Calculated properties

Cu2InSn (Pmmn), (100) surface, 8.1 Å film by rMS-RPBEl => workfunction 4.27 eV
monoclinic NiTi(001) slab (P2_1/m), 9.3 Å thick film by WC => electronic density of states near the Fermi level (within about 0.2 eV) 0.792 states/eV per atom
orthorhombic CuSbSF2 (Cmcm) by DFT-PBEsol => CBM effective mass 0.47 m_e
MnAu2Ag6 (C2/m) by DFT-HSE06 (remark: doubtful: it includes the strain energy of another functional's geometry) => formation energy per atom -0.08 eV atom⁻¹
tetragonal AgHg2InS4 (I-42m), neutral interstitial krypton atom (Kr_i), 32-atom simulation cell by DFT-r2SCAN => theoretical width of the largest electronic gap close to EF 0.434 eV, theoretical E_gap (HOMO-LUMO) 0.434 eV
monoclinic In4Al3P4As3 (Cm), germanium-on-phosphorus substitution (Ge_P) (site 3 of 4), substituted fraction x = 1/12 by DFT-PBEsol (remark: doubtful) => total magnetic moment per cell 0.114 μ_B, maximum local spin moment 0.014 μ_B
trigonal Ba3Ti2SnO9 (P-3m1), neutral barium vacancy (V_Ba) (site 2 of 2), supercell size: 30 atoms, reference: pure elements by DFT-r2SCAN => E_f 9.75 eV
tetragonal Sr2Pd (I4/mmm), platinum-on-palladium substitution (Pt_Pd), substituted fraction x = 1/9 by DFT-r2SCAN => substitution energy -0.72 eV